DFT results

Formula & Space group & System & Theory & Remark & Transition level below conduction band (+1/0) [eV] & measured \\
\hline
6H-ZnS & P63mc & Al on Zn's site, site 2b at 1/3 2/3 0.17 & HSE06 & - & 0.04 & ZnS (phase not stated): defect level below the conduction band 100 meV (for Al, donor) \\
Zn2BaO3 & No. 71 & Tm incorporated on the Ba sublattice & r2SCAN with HSE06 band edges & 4f levels left out & 0.01 & - \\